Computed values

SiH3CH3 adsorbed on Co/Si-terminated CoSi(100) precovered with 1.9 (Cp) per nm², 1.56 nm² cell | RPBE//rev-vdW-DF2 (remark: the same calculation in rev-vdW-DF2 missed its lab check on clean surfaces; it may split as it lands) | adsorption energy, with more negative values meaning stronger binding -0.46 eV
hexafluoroacetylacetone (enol) adsorbed on fluorinated bixbyite In2O3(111), with 3.4 bridging F per nm², coverage 0.56 per nm², intact | rev-vdW-DF2//r2SCAN+rVV10 (remark: not checked against measurements; at best metastable, as a reacted form is lower in r2SCAN+rVV10; a bond of the surface opens) | E$_{ad}$ (negative values indicate attraction to the surface) -0.97 eV
Ru(CH3)Cp(CO)2 adsorbed on Ru(0001) precovered with 10.1 H per nm², 1.59 nm² cell | RPBE//rev-vdW-DF2 (remark: the same calculation in rev-vdW-DF2 missed its lab check on clean surfaces; the search may have missed a lower arrangement of the layer) | adsorption energy, with more negative values meaning stronger binding -0.05 eV
CH$_3$ adsorbed on Mo(321) in the presence of 1.2 preadsorbed ethylbenzene molecules per nm², 1.67 nm² cell, PhEt: ethylbenzene | optB88-vdW//rev-vdW-DF2 (remark: the same calculation in rev-vdW-DF2 missed its lab check on clean surfaces) | adsorption energy, with more negative values meaning stronger binding -2.75 eV
H2O2 adsorbed on Rh(111) precovered with 1.9 (MeCp) per nm², 1.57 nm² cell | RPBE//rev-vdW-DF2 (remark: the same calculation in rev-vdW-DF2 missed its lab check on clean surfaces) | adsorption energy, with more negative values meaning stronger binding -0.03 eV
Ti(OiPr)4 adsorbed on Ge(100)-(2×1), with one OH and one H on each dimer, and every OH on the same side of the row, coverage 0.39 per nm², intact | rev-vdW-DF2//r2SCAN+rVV10 (remark: not checked against measurements; at best metastable, as a reacted form is lower in r2SCAN+rVV10) | E$_{ad}$ (negative values indicate attraction to the surface) -0.98 eV
Cl_ad on the Si-terminated Mo$_3$Si(110) slab already carrying 8.9 C adatoms per nm², 1.35 nm² cell | r2SCAN+rVV10//rev-vdW-DF2 (remark: the same calculation in rev-vdW-DF2 missed its lab check on clean surfaces; the surface itself rearranges; may include a further rebuilding of the surface) | adsorption energy, with more negative values meaning stronger binding -3.79 eV | shift in adsorption energy vs. the clean surface (positive if weaker) -0.44 eV
SiMe4 adsorbed on fluorinated anatase TiO2(101), with 5.2 terminal F and 5.2 bridging F per nm², coverage 0.86 per nm², intact | r2SCAN+rVV10 (remark: not checked against measurements) | E$_{ad}$ (negative values indicate attraction to the surface) -0.35 eV
Al(dmap)Cl2 adsorbed on Al/Cu-terminated η2-CuAl(001) (axes b < c < a), dmap: 1-dimethylamino-2-propoxide | optB88-vdW//rev-vdW-DF2 (remark: the same calculation in rev-vdW-DF2 missed its lab check) | adsorption energy, with more negative values meaning stronger binding -2.11 eV | formation energy w.r.t. solid Al and CH$_4$, H$_2$O, NH$_3$, HCl and H$_2$ gases -1.98 eV
Cl2 adsorbed on bare wurtzite ZnO(10-10), coverage 0.75 per nm², intact | RPBE-D3//r2SCAN+rVV10 (remark: not checked against measurements; at best metastable, as a reacted form is lower in r2SCAN+rVV10) | E$_{ad}$ (negative values indicate attraction to the surface) -0.70 eV
CH$_3$OH* on CH$_2$CHCH$_2$-precovered Ir(211), 1.8 CH$_2$CHCH$_2$ nm⁻², 1.09 nm² cell | rev-vdW-DF2 (remark: this method missed its lab check on clean surfaces) | adsorption energy, with more negative values meaning stronger binding -0.74 eV | shift in adsorption energy vs. the clean surface (positive if weaker) 0.17 eV
SiH$_3$CH$_3$/NiSi(111) adsorption system (Ni/Si-terminated, 8.6 CO/nm² preadsorbed), 1.16 nm² cell | rev-vdW-DF2 (remark: this method missed its lab check on clean surfaces; the surface itself rearranges) | adsorption energy, with more negative values meaning stronger binding -0.35 eV | shift in adsorption energy vs. the clean surface (positive if weaker) 0.03 eV